Simulation summary

- solid Rh2(C8H10F3N2)4 (C8H10F3N2 has SMILES CC(C)(C)c1cc(C(F)(F)F)[n-]n1), crystalline molecular solid, I41/a, 2 formula units per primitive unit cell, crystallographic disorder removed in the model: rev-vdW-DF2 mean Rh-N bond length 2.048 Å, mean bridged Rh-Rh distance 2.319 Å, shortest intermolecular F-H contact 2.39 Å, shortest intermolecular F-C contact 3.14 Å, shortest intermolecular C-H contact 2.98 Å